First-principles data

Within r2SCAN meta-GGA, triclinic Cu5MoO4 [P-1] is found to have a ρ of 7.00 g cm⁻³, a formation energy with respect to competing phases of 119 meV atom⁻¹, a cohesive energy E_c of 4.52 eV per atom and an electronic density of states at the Fermi level N(E_F) of 0.17 per eV per atom.
Within r2SCAN meta-GGA, Zr4V3CrAs4 [P21/m] is found to have a ρ of 7.18 g cm⁻³, a formation energy with respect to competing phases of 33 meV atom⁻¹, a cohesive energy E_c of 5.24 eV per atom and an electronic density of states at the Fermi level N(E_F) of 0.34 per eV per atom.
orthorhombic LaSbO3 [Pnma] was studied in HSE06 hybrid DFT, where its E_form equals -2.32 eV per atom.
Within r2SCAN meta-GGA, the (10-12) hexagonal ZrTiMn3Si surface [P63mc] is found to have an E_surf of 2.09 J m⁻².
monoclinic HfNb2O7 [P21/c] was studied in r2SCAN+rVV10, where its E_form equals -3.19 eV per atom.
triclinic TiSi2O5 [P1] was studied in r2SCAN+U, where its atomic volume equals 13.8 Å^3/atom.
Within r2SCAN meta-GGA, hexagonal Nb2Mn3Al [P63/mmc] is found to have a ρ of 7.07 g cm⁻³, a formation energy with respect to competing phases of -16 meV atom⁻¹, a cohesive energy E_c of 4.55 eV per atom and an electronic density of states at the Fermi level N(E_F) of 0.57 per eV per atom.
La2Cr2O5 [P42/m] was studied in r2SCAN+U, where its E_form equals -2.93 eV per atom.
the (10-14) rhombohedral Zn2AuInO4 surface [R-3m] was studied in r2SCAN meta-GGA, where its E_surf equals 0.93 J m⁻².
rhombohedral WMo2N6 [R-3m] was studied in r2SCAN meta-GGA, where its atomic volume equals 9.5 Å^3/atom.
Within the RPA on the spins' coupling (on r2SCAN+U's orbitals), VPS3 [Pnnm] is found to have an E_AFM − E_FM (RPA) of -99 meV per magnetic atom.
Within r2SCAN meta-GGA, FeIn2Te4 [Cm] is found to have an energy gain ΔE of the spin-spiral (SS) state vs. the lowest collinear state of 6.5 meV per magnetic atom, a twist rate of the spin spiral of 252 ° per nm, a spin-spiral period of 14 Å and an angle away from parallel or antiparallel alignment for the spiral's nearest rotating spins of 46 degrees.
Within r2SCAN meta-GGA, the (3-1-21) rhombohedral Fe3Pt4 surface [R3] is found to have an E_surf of 1.75 J m⁻².
Within r2SCAN meta-GGA, tetragonal Li2VN2 [P42/nmc] is found to have an E_form of -0.87 eV per atom.
orthorhombic CuZnO2 [Pnnm] was studied in r2SCAN+U, where its theoretical lowest direct bandgap equals 1.41 eV.
Within r2SCAN+U+rVV10, monoclinic Co2SnF6 [C2/c] is found to have an E_form of -2.35 eV per atom.